compound  space group  case  functional  remark  result  measured
SrCu₂Ge  R-3m, No. 166  -  r²SCAN  -  density ρ 5.878 g/cm³; mean nearest-neighbour (NN) spacing 2.602 Å; lattice parameter a 4.218 Å; lattice parameter c 15.81 Å; average Ge-site bond length (6 nearest neighbors) 2.464 Å  -
D022 tantalum trialuminide  -  +1% biaxial strain in the (001) plane  r²SCAN  -  lattice parameter a 3.874 Å; lattice parameter c 8.471 Å; density ρ 6.842 g/cm³; mean nearest-neighbour (NN) spacing 2.739 Å; shortest Al nearest-neighbour distance 2.739 Å; distance from Al to its farthest first-shell neighbor 2.870 Å  unstrained TaAl3 (DO22, I4/mmm): a = 3.84, c = 8.56 Å; unstrained TaAl3 (I4/mmm): density = 7.02 g/cm³ (298 K)
NbRuRhAl  I-4m2, No. 119  -  PBEsol  -  Debye temperature (elastic) 426.4 K  -
TaPd2Ga  P4/mmm  -  r²SCAN  -  heat of formation -0.4 eV/atom  -
In₄AlP₅  I-4m2, No. 119  -  HSE06  -  V/N 25 Å³/atom  -
TiMoN2  I41/amd  -  r²SCAN  -  density of states N(E) averaged over approximately E_F ± 0.2 eV 0.586 states/eV per atom  -
BiTeF  P6₃mc, No. 186  -  r²SCAN  -  V/N 28 Å³/atom  -
K₂I₃Br  C2/m, No. 12  -  PET-OMAD-S (machine-learned potential)  -  highest phonon frequency at q = 0 for the cell used in the calculation 171.3 cm⁻¹  -
PtTiCu₂  Cmmm, No. 65  -  r²SCAN  -  density of states N(E) averaged over approximately E_F ± 0.2 eV 0.518 states/eV per atom; average electron speed at the Fermi level 4.083 10⁵ m/s; direction-averaged Drude plasma frequency 4.421 eV; ⟨ρλ⟩ (orientational average) 12.30 10⁻¹⁶ Ω m²  -
BaSWO₆  P3, No. 143  -  r²SCAN  -  theoretical smallest valence-to-conduction band gap at the same k-point 3.491 eV  -
TiW₂  P-3m1, No. 164  -  EAM (force field)  -  V/N 17 Å³/atom  -
NbVBr₆  I4/mmm, No. 139  -  HSE06  -  largest local magnetic moment (spin contribution) 2.685 μB  -
CsLuSeTe  R3m, No. 160  -  MS-B86bl  -  electron effective mass m* 0.46 mₑ  -
AuCuGa₂Te₄  I-42m, No. 121  -  r²SCAN  -  lattice parameter a 6.109 Å; lattice parameter c 12.30 Å; density ρ 6.585 g/cm³; mean nearest-neighbour (NN) spacing 2.604 Å; mean Te–neighbor distance (4 nearest neighbors) 2.653 Å  -
AuAlSe₂  P2/c, No. 13  -  SevenNet-0 (machine-learned potential)  -  Debye temperature (elastic) 185.7 K  -
CaYIr₄  F-43m, No. 216  +1% biaxial strain in the (001) plane  r²SCAN  without LO-TO splitting  top zone-centre optical mode 228 cm⁻¹  -
CuLi  Pm-3m  -  HSE06  -  V/N 13 Å³/atom  -
MgLu₂SnO₆  R-3, No. 148  -  r²SCAN  -  density ρ 7.874 g/cm³; mean nearest-neighbour (NN) spacing 2.086 Å; lattice parameter a 5.503 Å; lattice parameter c 14.21 Å; average Lu-site bond length (3 nearest neighbors) 2.156 Å  -
Y₂GeS  R-3m, No. 166  -  r²SCAN  -  density of states N(E) averaged over approximately E_F ± 0.2 eV 0.197 states/eV per atom; average electron speed at the Fermi level 5.019 10⁵ m/s  -
ZnCu₃O₄  Pmm2, No. 25  -  LDA  doubtful: it includes the strain energy of another functional's geometry  heat of formation -0.9 eV/atom  -
Pt₃Ni₂Au  P4/mmm, No. 123  at 2.5 GPa  HSE06  doubtful  V/N 14 Å³/atom  -
LuTlS2  R-3m  -  LDA  -  theoretical smallest valence-to-conduction band gap at the same k-point 2.181 eV  -
roquesite (copper indium sulfide)  -  -3% biaxial strain in the (001) plane  PBEsol  -  frequency of the lowest Γ-point optical mode (negative values denote imaginary frequencies) 70.96 cm⁻¹; lattice thermal conductivity at 300 K, averaged over x, y and z 10.57 W/m-K; κ_L (⊥ c, 300 K) 9.809 W/m-K; lattice thermal conductivity in the c direction at 300 K 12.10 W/m-K; Tr(κ_L)/3 at 300 K with zero isotopic mass variance 10.64 W/m-K  unstrained CuInS2 (chalcopyrite, I-42d): thermal conductivity = 0.037 W/(cm K), or 3.7 W/(m K)
Ca₃La₂  C2/m, No. 12  -  HISS  -  V/N 43 Å³/atom  -
Zr₂Ag₃  P4/nmm, No. 129  -  r²SCAN+SOC  -  V/N 19 Å³/atom  -
SrCaMg₄In₂Sn₂  Amm2, No. 38  -  HSE12  -  theoretical band gap 0.0 eV  -
Ga₃AlN₃As  P3m1, No. 156  +3.6% shear strain between [1-100] and [11-20]  mTASK  -  density of states N(E) averaged over approximately E_F ± 0.2 eV 0.066 states/eV per atom  -
HgZn4Se4Te  Imm2  -  PBEsol  -  bulk modulus K 59 GPa  -
SiGe₃S₄Se₄  P1, No. 1  -  PET-OMat-S (machine-learned potential)  -  v_t (polycrystal) 1.844 km s⁻¹; Debye temperature (elastic) 201.6 K  -
CaLa  P-3m1  -  r²SCAN+SOC  -  heat of formation 0.0 eV/atom  -
ScSeF  C2/m, No. 12  +0.75% biaxial strain in the (001) plane  LMBJ  -  theoretical band gap 2.5 eV  -
ZrCu2Zn  Fm-3m  -  PET-MAD-S 1.6 (machine-learned potential)  -  heat of formation -0.3 eV/atom  -